According to DFT (PBEsol), Al$_5$GaP$_6$ (P31m) ([11$\bar{2}$0] axis strained by +1%, remaining dimensions unchanged) (remark: without LO-TO splitting) has a highest phonon wavenumber at q = 0 (without LO–TO splitting) of 429 1/cm.
According to r2SCAN meta-GGA, ScMnGa (P4/nmm) (remark: doubtful) has an average volume per atom of 18.1 Å³/atom.